DFT results

We ran hybrid DFT (HSE06) on a neutral As vacancy in Ba5As2 (P-1) (28-atom cell) and found that its density of states within about 0.4 eV of the Fermi level is 0.797 states/eV per atom.
When intermetallic CrPd9Au2 (P4/mmm) is calculated with MS-B86bl (remark: not the ground state), the density of states within about 0.4 eV of the Fermi level is 1.180 states/eV per atom, the spin polarisation near the Fermi level is 16.71 % and the largest spin moment on one atom is 3.091 μB.